Computed values

Calculations on a surface Hf atom (bonded to 5 F and 2 O, and to O of the adsorbate; 1.2 Å below the adsorbate-free surface's top heavy atom) beside adsorbed atomic O on monoclinic HfO2 (-111) surface after fluorination (18.3 × 10¹⁴ F atoms/cm²) (surface coverage 0.76 nm⁻²) with r2SCAN+rVV10 (remark: the surface is metastable, as it has a lower form; a bond of the surface opens) yield a shortest bond length Hf-F of 1.87 Å, a longest bond length Hf-F of 2.33 Å, a shortest bond length Hf-O of 2.25 Å, a longest bond length Hf-O of 2.33 Å and a bond length Hf-O (to the adsorbate) of 2.29 Å.